Computed values

formula; symmetry; system; theory; result
TaWC₂; P-6m2; -; SOGGA; N(E) within ~0.2 eV of EF 0.437 states/eV per atom
Zr₃FeAl₃Si₂ (10-10) surface; P-62m; 22.8 Å thick film; DFT-HSE06; N(E) within ~0.2 eV of EF 0.348 states/eV per atom
WPt₅Zn₄ (101) surface; P4/mmm; 11.0 Å thick film; DFT-r2SCAN; N(E) within ~0.2 eV of EF 0.394 states/eV per atom
Ge₉C; Cm; -; HSE03; N(E) within ~0.2 eV of EF 0.026 states/eV per atom
Zr₂Co₂Al (100) surface; P4/mbm; 10.3 Å thick film; DFT-HSE06; N(E) within ~0.2 eV of EF 0.520 states/eV per atom
RuNi4; I4/m; -; DFT-HSE06; N(E) within ~0.2 eV of EF 0.537 states/eV per atom
Rh₅Sn (010) surface; Cmmm; 5.8 Å thick film; DFT-PBEsol; N(E) within ~0.2 eV of EF 1.543 states/eV per atom
ScHfZn2; Fm-3m; -; DFT-HSE06; "N(E) within ~0.2 eV of EF 0.550 states/eV per atom; Fermi velocity averaged over the Fermi surface 3.843 10⁵ m/s"
Nb2VAu2; I4/mmm; -; DFT-HSE06; N(E) within ~0.2 eV of EF 0.566 states/eV per atom
SrCa₂Zn₂Si₂ (11-20) surface; R-3m; 8.3 Å thick film; HSE12s; N(E) within ~0.2 eV of EF 0.414 states/eV per atom
PuNiC₂; Amm2; -; DFT-r2SCAN; "N(E) within ~0.2 eV of EF 0.728 states/eV per atom; Fermi velocity averaged over the Fermi surface 1.642 10⁵ m/s; spin polarization ratio near the Fermi energy 60.41 %; maximum atom-resolved spin moment 4.681 μB"
BeCu (110) surface; Pm-3m; 20.7 Å thick film; r²SCAN+D4; N(E) within ~0.2 eV of EF 0.245 states/eV per atom
SrSc4Zn5; P4/mmm; -; DFT-PBEsol; N(E) within ~0.2 eV of EF 0.829 states/eV per atom
ordered Hf₀.₅Ti₁.₅Ga (110) surface; Pmc2₁; 9.5 Å thick film; DFT-r2SCAN; N(E) within ~0.2 eV of EF 1.074 states/eV per atom
Sc5AsSe4; Immm; (100) surface, 5.7 Å film; DFT-HSE06; N(E) within ~0.2 eV of EF 0.316 states/eV per atom
RhNi₃Si₂ (010) surface; Pmc2₁; 13.8 Å thick film; WC; N(E) within ~0.2 eV of EF 0.319 states/eV per atom